NiAs-type TiS (-1% uniaxial strain along [0001]) was studied in MS2, where its calculated electronic band gap equals 0.0 eV.